Calculated properties

crystal, case, theory, remark, result
an isolated pair of neutral Tc and Re atoms, "lowest electronic state found, relative to the separate atoms", scalar-relativistic MP2, not checked against measurements, potential energy of interaction with the atoms 0.35 Å apart 10745.5 eV; potential energy of interaction with the atoms 0.4 Å apart 7358.4 eV
"Ta–Hg pair (neutral atoms, isolated)", "lowest electronic state found, relative to the separated-atom limit", scalar-relativistic Hartree-Fock, not checked against measurements, potential energy of interaction with the atoms 0.45 Å apart 7705.3 eV; potential energy of interaction with the atoms 0.5 Å apart 5401.2 eV; potential energy of interaction with the atoms 0.6 Å apart 2749.8 eV; potential energy of interaction with the atoms 0.7 Å apart 1517.7 eV; potential energy of interaction with the atoms 0.8 Å apart 876.6 eV; potential energy of interaction with the atoms 0.9 Å apart 523.8 eV